First-principles data

| crystal | functional | remark | 0 K thermochemical limit for the reaction [eV] |
|---|---|---|---|
| F⁻ + InCl2⁺ ion-pair channel of gas-phase InFCl2 under electron impact | PBE0-D3(BJ)//ωB97X-D3(BJ) | not checked against measurements | 9.22 |
| gas-phase dissociative electron attachment e⁻ + SiF(OEt) → SiF⁻ + OEt | r2SCAN-D4//ωB97X-D3(BJ) | not checked against measurements; a structure keeps a stray imaginary mode | 3.69 |